We ran r2SCAN+rVV10 on LaNaFr2Cl6 (Fm-3m, #225) and found that its electron occupation of the 5d subshell per lanthanum atom is 1.6, its electron occupation of the 4f subshell per lanthanum atom is 0.2, its centre of gravity of the occupied La 4f states with respect to the top of the valence band is -0.53 eV, its electron occupation of the 3p subshell per chlorine atom is 5.6 and its centre of gravity of the occupied Cl 3p states with respect to the top of the valence band is -0.80 eV.
When GaIn6Ag10 (P-31m, #162) is calculated with DFT-r2SCAN, the electron occupation of the 4s subshell per gallium atom is 1.3, the occupied Ga 4s band centre relative to E_F is -5.64 eV, the electron occupation of the 4p subshell per gallium atom is 2.1 and the occupied Ga 4p band centre relative to E_F is -3.54 eV.
When NiV3Nb2 (R-3m, #166) is calculated with DFT-r2SCAN, the electron occupation of the 4d subshell per niobium atom is 4.3, the occupied Nb 4d band centre relative to E_F is -1.96 eV, the electron occupation of the 3d subshell per vanadium atom is 4.0, the occupied V 3d band centre relative to E_F is -1.66 eV, the electron occupation of the 3d subshell per nickel atom is 8.7 and the occupied Ni 3d band centre relative to E_F is -2.66 eV.
We ran DFT-r2SCAN on Rh4Mg3Lu (R-3m, #166) and found that its electron occupation of the 5d subshell per lutetium atom is 2.3, its occupied Lu 5d band centre relative to E_F is -2.60 eV, its electron occupation of the 4f subshell per lutetium atom is 14, its occupied Lu 4f band centre relative to E_F is -3.68 eV, its electron occupation of the 4d subshell per rhodium atom is 8.7 and its occupied Rh 4d band centre relative to E_F is -1.95 eV.
When Sn2Pd6Sc (C2/m, #12) is calculated with DFT-r2SCAN, the electron occupation of the 3d subshell per scandium atom is 1.8, the occupied Sc 3d band centre relative to E_F is -3.01 eV, the electron occupation of the 4d subshell per palladium atom is 9.4, the occupied Pd 4d band centre relative to E_F is -3.17 eV, the electron occupation of the 5s subshell per tin atom is 1.3 and the occupied Sn 5s band centre relative to E_F is -8.35 eV.
When CaRbCsH4 (I4mm, #107) is calculated with DFT-r2SCAN, the electron occupation of the 5p subshell per cesium atom is 6.0, the centre of gravity of the occupied Cs 5p states with respect to the top of the valence band is -7.67 eV, the electron occupation of the 4p subshell per rubidium atom is 6.0, the centre of gravity of the occupied Rb 4p states with respect to the top of the valence band is -10.38 eV, the electron occupation of the 1s subshell per hydrogen atom is 1.6 and the centre of gravity of the occupied H 1s states with respect to the top of the valence band is -0.71 eV.
We ran r2SCAN+rVV10 on aluminium monotelluride (Fmm2, #42) and found that its electron occupation of the 3p subshell per aluminum atom is 1.9, its electron occupation of the 5s subshell per tellurium atom is 1.7, its centre of gravity of the occupied Te 5s states with respect to the top of the valence band is -11.49 eV, its electron occupation of the 5p subshell per tellurium atom is 4.3 and its centre of gravity of the occupied Te 5p states with respect to the top of the valence band is -3.00 eV.
We ran r2SCAN+rVV10 on LaUO2I2 (P4mm) and found that its electron occupation of the 5f subshell per uranium atom is 3.2, its centre of gravity of the occupied U 5f states with respect to the top of the valence band is -0.49 eV, its electron occupation of the 2p subshell per oxygen atom is 4.7, its centre of gravity of the occupied O 2p states with respect to the top of the valence band is -5.65 eV, its electron occupation of the 5p subshell per iodine atom is 5.3 and its centre of gravity of the occupied I 5p states with respect to the top of the valence band is -4.36 eV.
When Al3AgSc2 (P-6m2, #187) is calculated with DFT-r2SCAN, the electron occupation of the 3d subshell per scandium atom is 1.9, the occupied Sc 3d band centre relative to E_F is -1.59 eV, the electron occupation of the 4d subshell per silver atom is 9.7, the occupied Ag 4d band centre relative to E_F is -5.47 eV, the electron occupation of the 3p subshell per aluminum atom is 2.5 and the occupied Al 3p band centre relative to E_F is -2.82 eV.
When Au4Mg2YSr (R-3m, #166) is calculated with DFT-r2SCAN, the electron occupation of the 4d subshell per yttrium atom is 2.4, the occupied Y 4d band centre relative to E_F is -2.74 eV, the electron occupation of the 5d subshell per gold atom is 9.8 and the occupied Au 5d band centre relative to E_F is -4.93 eV.
When IrAg2RbCl8 (P-1, #2) is calculated with r2SCAN+rVV10, the electron occupation of the 4p subshell per rubidium atom is 6.0, the occupied Rb 4p band centre relative to E_F is -9.44 eV, the electron occupation of the 4d subshell per silver atom is 9.7, the occupied Ag 4d band centre relative to E_F is -2.78 eV, the electron occupation of the 5d subshell per iridium atom is 7.2 and the occupied Ir 5d band centre relative to E_F is -2.99 eV.
We ran DFT-r2SCAN on AlGd3O6 (Cmc2_1, #36) and found that its electron occupation of the 2p subshell per oxygen atom is 5.0 and its centre of gravity of the occupied O 2p states with respect to the top of the valence band is -1.88 eV.